DFT results

Crystal & Symmetry & System & Theory & Result \\
\hline
Nb1 Se8 Sn2 Ti1 & P3m1 & -1% biaxial strain in the (0001) plane & r²SCAN+D3(BJ) & cell length a 3.646 Å; unit-cell parameter c 24.83 Å; density ρ 5.868 g/cm^3; ⟨d_NN⟩ 2.631 Å; shortest Se–X distance (X in the first shell) 2.569 Å; first-shell Se bond distance (max.) 2.665 Å \\
Ag4 In3 Ni1 & P2/m & +1% biaxial strain in the (100) plane & r2SCAN & atomic volume 19 A^3/atom \\
Pd2AuAl & P4/mmm & - & SOGGA & C13 170.7 GPa; C33 221.4 GPa; C44 90.12 GPa; Hill-averaged Poisson ratio 0.361; longitudinal sound speed in the polycrystalline material 4.611 km s⁻¹; v_t (polycrystal) 2.148 km s⁻¹ \\
Ni2Se3 & R-3 & - & MACE-MPA-0 (machine-learned potential) & heat of formation -0.3 eV per atom \\